Simulation summary

BeTi on amorphous HfSiO4 by DFT (r2SCAN) (remark: a learned potential made the glass; this method failed a lab check: effective work function on HfO₂) → effective workfunction Φ_eff 3.84 eV
Pb(111)–monolayer WSi2N4 interface by r2SCAN+rVV10 → unrelaxed W_sep 0.315 J m⁻², equilibrium interlayer distance d_eq 3.58 Å, contact work function 3.80 eV, vacuum level with the sheet relative to that without it -0.300 eV
I4/mmm Ca2ZnN2(001) on Fm-3m YN(100) by r2SCAN+rVV10 → work of separation 2.20 J m⁻², closest atomic contact across the interface 2.39 Å, interface dipole -1.87 eV
cubic RbF(100)/cubic GaSb(100) interface by r2SCAN+rVV10 with HSE06 band edges → valence-band offset (RbF minus GaSb) -5.94 eV, conduction-band offset (RbF minus GaSb) 1.19 eV
cubic Fe(110) grown on monoclinic NbAs2(001) by r2SCAN+rVV10 → closest atomic contact across the interface 2.42 Å, contact potential difference V_CPD 0.822 eV
P63/mmc InGaO3(11-20) on F-43m InP(110) by r2SCAN+rVV10 with HSE06 band edges → valence-band offset (InGaO3 minus InP) -1.96 eV, conduction-band offset (InGaO3 minus InP) -0.0410 eV
cubic GaP(110) grown on perovskite YScO3(100) by r2SCAN+rVV10 → work of separation 1.41 J m⁻², closest atomic contact across the interface 1.93 Å, interface dipole 1.35 eV
Fm-3m GeTe(110) on P42/nmc ZrO2(001), fit 3 by r2SCAN+rVV10 → work of separation 0.335 J m⁻², closest atomic contact across the interface 2.35 Å, interface dipole 0.0268 eV